Formula & Case & Theory & Remark & Result \\
\hline
near-interfacial V_O defect with one H atom added, a-Al2O3 on a-InGaZnO4 & a-Al2O3 side of interface 2, d = 2.0 Å & HISS & one site in one model; a lower structure may be missing; the passivant doesn't stay bonded at the defect; a nearby site is lower; a lower state of another sort isn't counted; includes a wider rearrangement of the stack; not checked against measurements & dissociation energy for release of a free H atom, EF = E_VBM of a-InGaZnO4 5.90 eV; E_bind of H (isolated-atom reference, positive = stable against loss of the atom), EF at mid-gap of amorphous InGaZnO4 4.13 eV; binding energy of H relative to a free H atom (positive if bound), Fermi level at the CBM of amorphous InGaZnO4 2.35 eV \\
Ti_Ga-H complex near the a-Al2O3/a-InGa3Zn2O8 interface & a-InGa3Zn2O8 side of interface 1, d = 2.2 Å & HISS & one site in one model; not checked against measurements & binding energy with respect to atomic H (positive = exothermic binding), q = +1 → +1 2.72 eV; dissociation energy for release of a free H atom, EF = E_VBM of a-InGa3Zn2O8 5.96 eV; E_bind of H (isolated-atom reference, positive = stable against loss of the atom), EF at mid-gap of amorphous InGa3Zn2O8 4.05 eV; binding energy of H relative to a free H atom (positive if bound), Fermi level at the CBM of amorphous InGa3Zn2O8 2.72 eV \\
near-interfacial V_O defect with one H atom added, a-SiO2 on a-InGaZnO4, model #2 & a-InGaZnO4 side of interface 1, d = 2.3 Å & r²SCAN & one site in one model; the defect moves or rebonds away from this site; an unsure charge correction; a lower structure may be missing; the passivant doesn't stay bonded at the defect; a nearby site is lower; a lower state of another sort isn't counted; includes a wider rearrangement of the stack; not checked against measurements & dissociation energy for release of a free H atom, EF = E_VBM of a-InGaZnO4 4.33 eV; E_bind of H (isolated-atom reference, positive = stable against loss of the atom), EF at mid-gap of amorphous InGaZnO4 3.58 eV; binding energy of H relative to a free H atom (positive if bound), Fermi level at the CBM of amorphous InGaZnO4 2.82 eV \\
an O vacancy with added H near the interface of amorphous HfO2 on amorphous InGa3Zn2O8 & 1.4 Å into the amorphous InGa3Zn2O8 from interface 1 & HSE06 & one site in one model; includes a wider rearrangement of the stack; a lower structure may be missing; the passivant doesn't stay bonded at the defect; its depth differs with its charge; not checked against measurements & dissociation energy for release of a free H atom, EF = E_VBM of a-InGa3Zn2O8 5.45 eV; E_bind of H (isolated-atom reference, positive = stable against loss of the atom), EF at mid-gap of amorphous InGa3Zn2O8 4.02 eV; binding energy of H relative to a free H atom (positive if bound), Fermi level at the CBM of amorphous InGa3Zn2O8 2.59 eV \\